First-principles data

In3PSb2 (space group P3m1)
functional: r²SCAN
lowest optical phonon at the zone centre (negative if imaginary): 32.11 cm⁻¹